DFT results

Task: estimate the PBEsol on r2SCAN+rVV10 geometries result for an m-ZrO2 (111) slab in vacuum (P21/c, 3 cation layers) (with 4 H2O taken up on each face per 49 Å² cell) (remark: not checked against measurements).
Answer: excess energy over the bulk monoclinic (P21/c) polymorph and free H2O molecules at 0 K -120.2 meV per cation

Task: estimate the PBEsol on r2SCAN+rVV10 geometries result for an m-HfO2 (110) slab in vacuum (P21/c, 8 cation layers) (with 2 H2O taken up on each face per 38 Å² cell) (remark: not checked against measurements).
Answer: excess energy over the bulk monoclinic (P21/c) polymorph and free H2O molecules at 0 K 36.7 meV per cation

Q: What does LDA on r2SCAN+rVV10 geometries give for a free-standing (001) film of 6 cation layers cut from monoclinic (P21/c) Hf0.5Zr0.5O2 (Hf and Zr in alternate planes, with 1 H2O taken up on each face per 27 Å² cell) (remark: not checked against measurements)?
A: The excess energy over the bulk monoclinic (P21/c) polymorph and free H2O molecules at 0 K is 103.0 meV per cation and the parent-crystal ΔE vs. bulk monoclinic (P21/c) is 0.3 meV per cation.